First-principles data

HSEsol gives Ag2GaAlSe4 (space group I-4) a volume of 24.1 Å³ per atom.